Calculated properties

According to r²SCAN on r²SCAN+rVV10 geometries, a surface Cu atom (bonded to 9 Cu, and to C of the adsorbate; 0.1 Å above the adsorbate-free surface's top heavy atom; one of 2 alike) beside intact adsorbed CF2 on bare (111)-oriented copper surface (coverage 1.14 per nm²) has a Bader charge of Cu (ground state) of 0.10 e and a Bader charge of Cu (with the core hole, counting its charge) of 0.56 e.